Calculated properties

At the DD-PBE0 on HSE06 geometries level, the (N_O–W_In) defect complex in monoclinic ZnGaInO4 (P2/m) (Ga and Zn ordered in rows, charge +1, spin 1/2, on the In site with 6 O at a mean 2.19 Å and the O site with 1 Ga and 3 In at a mean 2.15 Å, about Cs symmetry, nucleus: W with 1 N at 1.80 Å and 5 O at 2.02 to 2.33 Å, part of the defect and with the most spin) (remark: transition-metal guests' couplings missed their lab check; sensitive to the k-mesh; rough, as it's sensitive to the k-mesh; the orbital term is left out, and may be large; the isotropic part lacks core polarization) shows an anisotropic ¹⁸³W hyperfine coupling constant b (A∥ = a + 2b) of -33.2 MHz.
At the PBEsol on HSE06 geometries level, the W_Hf defect in ordered Hf0.5Zr0.5O2 (Pc) (polar orthorhombic phase, Hf and Zr in alternate (001) planes, charge -1, spin 3/2, about C1 symmetry, nucleus: W with 6 O at 2.06 to 2.21 Å, part of the defect and with the most spin) (remark: transition-metal guests' couplings missed their lab check; the orbital term is left out, and may be large; the isotropic part lacks core polarization) shows an anisotropic ¹⁸³W hyperfine coupling constant b (A∥ = a + 2b) of -2.89 MHz.
According to DFT-HSE06, the (Sn_Hf–W_Hf) defect complex in baddeleyite-type HfO2 (charge +1, spin 1/2, about C1 symmetry, nucleus: W with 7 O at 1.93 to 2.21 Å, part of the defect and with the most spin) (remark: transition-metal guests' couplings missed their lab check; the orbital term is left out, and may be large; the isotropic part lacks core polarization; in a test radical the isotropic part was over 25% off the all-electron value) has an anisotropic ¹⁸³W hyperfine coupling constant b (A∥ = a + 2b) of 37.6 MHz.
At the r²SCAN on HSE06 geometries level, the W_Si defect in 3C-SiC (3C polytype, charge +1, spin 1/2, about D2d symmetry, nucleus: W with 4 C at 1.99 Å, part of the defect and with the most spin) (remark: transition-metal guests' couplings missed their lab check; the orbital term is left out, and may be large; the isotropic part lacks core polarization; in a test radical the isotropic part was over 25% off the all-electron value) shows an anisotropic ¹⁸³W hyperfine coupling constant b (A∥ = a + 2b) of -20.6 MHz.
At the DD-PBE0 on HSE06 geometries level, the W_C defect in cubic C (Fd-3m) (charge -1, spin 1/2, about D2d symmetry, nucleus: W with 12 C at 1.86 to 2.60 Å, part of the defect and with the most spin) (remark: transition-metal guests' couplings missed their lab check; the orbital term is left out, and may be large; the isotropic part lacks core polarization) shows an anisotropic ¹⁸³W hyperfine coupling constant b (A∥ = a + 2b) of 22.5 MHz.